Ba2Bi2O5 (space group P21/c) / G0W0@r2SCAN (with r2SCAN's spin-orbit coupling added) / calculated ΔE_g (direct minus fundamental, SOC-corrected G0W0): 0.06 eV
K2Pb2O3 (space group I213) / G0W0@r2SCAN (with r2SCAN's spin-orbit coupling added) / calculated ΔE_g (direct minus fundamental, SOC-corrected G0W0): 0.02 eV